DFT results

Crystal  Symmetry  Case  Functional  Remark  Result
zinc-blende CdTe  -  cadmium-site indium paired with tellurium-site chlorine, defect charge of 0  r2SCAN  such values missed their lab check, which had only other elements  initial-state Cd 3d BE shift vs. the perfect crystal (avg. of 3 atoms, 3.1 Å from defect center) 0.18 eV; initial-state Te 3d BE shift vs. the perfect crystal (avg. of 3 atoms, 4.4 Å from defect center) -0.24 eV; initial-state Te 3d BE shift vs. the perfect crystal (avg. of 3 atoms, 4.6 Å from defect center) 0.10 eV; initial-state Te 3d BE shift vs. the perfect crystal (avg. of 3 atoms, 5.1 Å from defect center) 0.05 eV; initial-state Cd 3d BE shift vs. the perfect crystal (avg. of 3 atoms, 5.8 Å from defect center) 0.04 eV
initially clean amorphous Al2O3 after adsorption of 7.2 HCl/nm²  -  1.11 nm² slab cell  rev-vdW-DF2//r2SCAN+rVV10  a rebuilt layer, which a real surface needn't reach; one patch of a glass that a learned potential made  change in the vacuum level from the unmodified surface, with potentials aligned deep in the slab 0.95 eV
a-InZnO (In:Zn = 5:1)  -  O atom (bonded to 3 In and 1 Zn; to 3 In without the defect; 3.05 Å from the defect) at an O vacancy (charge 0; the missing O was bonded to 4 In; nearest metals In at 1.9 Å, In at 2.3 Å, In at 2.5 Å, In at 2.7 Å and Zn at 3.1 Å)  HSE06 on r2SCAN geometries  such values missed their lab check; a learned potential made the glass; it may ionize in a larger cell  electric quadrupole coupling constant C_Q of the O-17 nucleus -3.08 MHz
Si dangling bond with three N back-bonds plus an added O atom near the interface between Si3N4 and the polar faces of Al0.25Ga0.75N  -  1.0 Å from the N-face Al0.25Ga0.75N (000-1) interface (interface 2) into the amorphous Si3N4  r2SCAN  one site in one model; the site was built around H, so may be tight; a lower structure may be missing; the passivant also bonds to other atoms; its rebonding leaves an atom further out short of a bond; not checked against measurements  O binding energy at fixed charge state q = +1 (free-atom reference, positive = bound) 5.48 eV; O binding energy E_b (free-atom reference, E_F at the Al0.25Ga0.75N VBM, positive = bound) 5.48 eV
cubic diamond (C)  -  hydrogen at an interstitial site paired with substitutional germanium, total magnetic moment 0 μB for q = +1 and 1 μB for q = 0  HISS  it has rearranged away from the named sites; the pair isn't bound at some charges  mass-weighted displacement ΔQ between charge states +1 and 0 0.80 amu^½ Å; largest atomic displacement between the +1 and 0 charge states 0.38 angstrom
the gas-phase dissociation BCl2(hmds)⁺ → BCl2 + hmds⁺ (rearranged)  -  hmds: bis(trimethylsilyl)amido  ωB97M-V//ωB97X-D3(BJ)  not checked against measurements  dissociation energy D_0 2.75 eV
O_i in the interfacial region of Si4O5N2 on Si(001)  -  2.7 Å into the amorphous Si4O5N2 from interface 1, bonded to 1 N + 1 Si at charge 0, bonded to 2 Si at charge -2, Fermi level at the VBM of Si, against O2 molecules  HISS  one site in one model; not converged with the cell's size; not checked against measurements  defect formation energy in charge state -1 0.69 eV
Al(111)/w-AlN(0001)/Al(111) capacitor in short circuit  -  8 cation planes thick, fcc Al strained to fit the film, abrupt single-domain model, polarized from bottom to top, with one N vacancy in the outermost layer at the top interface, one per 58 Å², neutral cell, planes counted from the interface that the polarization points away from  r2SCAN+rVV10  not checked against measurements; an electrode reconstructed  g(E_F) for cation layer 7 0.0063 per eV per cation; g(E_F) for cation layer 8 0.042 per eV per cation
the reaction Hf(CH3)2Cp2* + H* → Hf(CH3)2(Cp)* + CpH* on Hf/N-terminated HfN(100)  -  -  harmonic transition-state theory on r2SCAN+rVV10//rev-vdW-DF2  the same calculation in rev-vdW-DF2 missed its lab check on barriers; the saddle is only one stage's, and another may be higher; DFT didn't follow the whole path  log10 of the site-normalized backward rate constant in s⁻¹ at unit coverages, 300 °C -10.2
reaction [Pb(C6H4O2)(H2O)2](aq) ⇌ [Pb(C6H4O2)(OH)]⁻(aq) + H2O + H⁺(aq)  -  ligand, in any protonation state: catecholate  ωB97M-V/C-PCM//B3LYP-D4 with no outer waters and a literature proton hydration energy  the same calculation in ωB97M-V/SMD missed its lab check  pK_a at 25 °C 9.7
Rh(CH2CHCH2)3 + PH3 → Rh(CH2CHCH2)2(PH2) + CH3CHCH2 (gas-phase protonolysis)  -  -  ωB97M-V//ωB97X-D3(BJ)  this method missed its lab check on activation energies  activation enthalpy at 298 K relative to the separated reactants on the singlet surface 50.0 kJ mol⁻¹
initially uncovered monoclinic-phase WO3 (001) facet following adsorption of 3.7 HCl per square nanometre  -  1.08 nm² slab cell  r2SCAN+rVV10  from a provisional projection  mean Cl-W ICOHP for added Cl bonded to 1 W -3.37 eV; average Cl–W ICOBI of added Cl atoms coordinated to 1 W 0.53
RhCl(PF3)2* → Rh(PF3)2* + Cl* on Rh(211) already carrying 7.9 × 10¹⁴ O adatoms/cm²  -  slab cell with a surface area of 1.78 nm²  harmonic transition-state theory on RPBE//rev-vdW-DF2  the barrier may be far too high, as the path may not begin at the reactant's lowest pose; the saddle has no imaginary mode on a rigid slab; the layer rearranges into a higher form than its reference, and a lower one may exist; may be too fast, as any rise to the separated fragments isn't counted  log10(s_r) at 300 °C, with s_r the reactive sticking coefficient without blocking by the layer -7.9
rutile O2Sn  -  tin-site niobium paired with oxygen-site nitrogen, lowest-energy configuration for each charge state  r2SCAN  not checked against measurements  minimum principal component of the elastic dipole tensor for q = 0 (positive = expansive) -1.4 eV; P_2 (q = 0), elastic dipole tensor eigenvalue with P_1 ≤ P_2 ≤ P_3 (positive for expansion) -0.3 eV; elastic dipole tensor, max. principal value (q = 0, > 0 for expansion) 2.3 eV
SiH3Cl* → SiH3* + Cl* on Si-terminated PtSi(011) (b < a < c) with 17.7 Pt nm⁻² preadsorbed  -  slab cell with a surface area of 1.58 nm²  rev-vdW-DF2  not checked against measurements; an adsorbed state may be short-lived; it may split as it lands; a bond is so stretched that an adsorbate may be little more than its pieces  energy of reaction with all species adsorbed separately -1.21 eV
a-Mo72Si18N10  -  amorphized by a melt-quench cycle  PBEsol  a learned potential made the glass  typical distance from each N atom to its closest N neighbor 3.37 angstrom; typical nearest-neighbour distance from N to Si 3.18 angstrom; typical nearest-neighbour distance from N to Mo 2.03 angstrom; typical distance from each Si atom to its closest Si neighbor 2.84 angstrom; typical nearest-neighbour distance from Si to Mo 2.46 angstrom; typical distance from each Mo atom to its closest Mo neighbor 2.60 angstrom
pristine (0001) facet of β-phase Si3N4  -  C atom (in CO; bonded to O, and to N and Si of the surface) of reacted Mo(CO)6 (split into C5MoO5 (on N and Si) and CO (on N and Si)), θ = 0.67 nm⁻²  PBEsol ΔSCF on r2SCAN+rVV10 geometries  not checked against measurements; the surface is metastable, as it has a lower form; other products may be lower; less sure, as electrons probably drifted into a level that the hole pulls down  core-level C 1s binding-energy shift relative to C bonded to O and Mo in gaseous hexacarbonylmolybdenum -0.73 eV
gaseous NbCl5(NMe3)⁺  -  doublet, in loosely held pieces, cation of: pentachloro(trimethylamine)niobium  ωB97X-D3(BJ)  -  ZPE 3.464 eV
second transition state in the aqueous cleavage of the Si-O bond of Si(CH2OH)(OH)2-OSiH3 (a cluster model of a low-k film or a silane's monolayer) by acid hydrolysis with H3O⁺  -  3 further explicit waters, etchant at 1 mol/L, associative path; at this point: Si-O breaks and H transfer  B3LYP-D4/C-PCM  -  Si–O distance to the leaving group 2.028 angstrom; magnitude of the imaginary frequency ν‡ 336 cm^-1
Cu_2 cluster on the clean IrO2(110) surface  -  lowest-energy structure found, unreacted with the surface  RPBE  the same calculation in r2SCAN+rVV10 missed its lab check; the thin slab distorts  formation energy per atom with respect to bulk metal 0.33 eV; energy released per atom on forming the adsorbed cluster from free gas-phase atoms (positive if exothermic) 2.70 eV
a-InGaO (In:Ga = 3:1)  -  O atom (bonded to 1 In and 2 Ga; 2.49 Å from the defect) at an O vacancy (charge +2; the missing O was bonded to 2 In and 2 Ga; nearest metals Ga at 2.3 Å, In at 2.3 Å, Ga at 2.4 Å, In at 2.6 Å and Ga at 3.4 Å)  HSE06 on r2SCAN geometries  such values missed their lab check; a learned potential made the glass; includes a lasting rearrangement of the glass; the sign means little, as η is near 1  electric quadrupole coupling constant C_Q of the O-17 nucleus -4.21 MHz
a Ga vacancy near the interface of pseudomorphic Al0.5Ga0.5N on GaN(0001)  -  4.1 Å into the Al0.5Ga0.5N from interface 1, the Ga face, (0001), of GaN against Al0.5Ga0.5N, at a site bonded to 4 N  TASK  one site in one model; one charge is only metastable; the defect moves or rebonds away from this site; not converged with the cell's size; the same calculation in HSE06 missed its lab check  trap energy E_T − E_V for the +4/+3 transition, with respect to the GaN valence band -0.52 eV
(-111) face of bare monoclinic ZrO2  -  ordered monolayer of the thiol C11H22S (R-SH → RS* + H*, R = undec-10-enyl, H* on a surface anion), 4.51 molecules per square nanometre, with 2 in the computational cell  rev-vdW-DF2  protons moved, so the layer isn't quite the equation's product  N_gauche in the tails 0 per cell; mean molecule–substrate bond count 1 per molecule; avg. bond length, adsorbate S to substrate Zr 2.77 angstrom
Al2Au  Fm-3m  free-standing wire, 0.96 nm across and running along [100],, 24 atoms per unit cell, composition Al16Au8, T = 300 K, transport along the wire axis  RPBE on rescaled r2SCAN geometries  not checked against measurements  ballistic Landauer conductance 4.83 G₀; Sharvin conductance per unit cross section G_Sh/A 0.504 ×10¹⁵ S/m²; (G_bal/A)/(G_bal/A)_bulk 0.693; σ/σ_bulk in the constant relaxation time approximation with τ = τ_bulk 0.408